{"compound": "orthorhombic magnesium germanium nitride", "system": "+0.75% uniaxial strain along [001]", "method": "SevenNet-l3i5 (machine-learned potential)", "volume [Å³/atom]": 12}
{"compound": "Ge3Si", "space_group": "P-6m2", "system": "+1.5% uniaxial strain along [0001]", "method": "r2SCAN", "theoretical lowest direct bandgap [eV]": 0.691}
{"compound": "HfWO5", "space_group": "C2", "method": "SCAN", "electron effective mass m* [m_0]": 2.25}
{"compound": "Ga2Al2AsP3", "space_group": "Fmm2", "system": "+2% uniaxial strain along [010], other dimensions held", "method": "HSE06@PBE", "theoretical lowest direct bandgap [eV]": 2.062}
{"compound": "Mg5S2Se2Te", "space_group": "I-4m2", "method": "PET-OMAD-S+D3(BJ) (machine-learned potential)", "C44 [GPa]": 19.12}
{"compound": "Pt7Cu", "space_group": "Fm-3m", "method": "PBEsol", "bulk modulus K [GPa]": 275}
{"compound": "Ta2PbS6", "space_group": "C2/m", "method": "PBE+D3(BJ)", "mass density [g/cm³]": 7.083, "average nearest-neighbor distance [angstrom]": 2.521, "a-axis lattice constant [angstrom]": 11.01, "length of lattice vector b [angstrom]": 3.223, "cell length c [angstrom]": 10.30, "β angle of the conventional unit cell [deg]": 102.5}
{"compound": "HfZrCuP", "space_group": "P2_1/m", "method": "MACE-MPA-0 (machine-learned potential)", "remark": "without LO-TO splitting", "highest phonon wavenumber at q = 0 (without LO–TO splitting) [1/cm]": 314}
{"compound": "TiSiC2", "space_group": "P-4m2", "method": "PBE0", "theoretical electronic band gap [eV]": 2.3}
{"compound": "In2CrO6", "space_group": "P-31m", "system": "+3% uniaxial strain along [0001]", "method": "PBEsol", "mean lateral strain ε_lat [%]": -0.850}
{"compound": "GaP", "system": "sheet", "method": "PBEsol", "electron affinity (EA) [eV]": 4.2}
{"compound": "Mo2SeTe3", "system": "sheet, +1% uniaxial strain along a shortest lattice vector", "method": "r2SCAN", "remark": "doubtful", "IP [eV]": 5.3}
{"compound": "ZnAl2CGe", "space_group": "P3m1", "system": "at 4 GPa", "method": "rSCAN", "electronic density of states near the Fermi level (within about 0.2 eV) [states/eV per atom]": 0.365}
{"compound": "Ge3Si3N8", "space_group": "R3", "system": "-3.6% uniaxial strain along [0001]", "method": "HSE06@PBE", "theoretical lowest direct bandgap [eV]": 4.622}
{"compound": "InScN2", "space_group": "P4/mmm", "method": "SCAN", "remark": "without LO-TO splitting", "highest phonon wavenumber at q = 0 (without LO–TO splitting) [1/cm]": 538}
{"compound": "TaVC2", "space_group": "P-6m2", "method": "PET-OMAD-S (machine-learned potential)", "C44 [GPa]": 109.5, "Poisson's ratio (Hill)": 0.298, "longitudinal sound speed in the polycrystalline material [km s⁻¹]": 6.883, "polycrystalline shear wave velocity [km s⁻¹]": 3.693, "elastic Debye temperature θD [K]": 573.5}